Task: estimate the HSE result for Sr2AlHF6 [Pnma].
Answer: calculated Eg (direct) 6.10 eV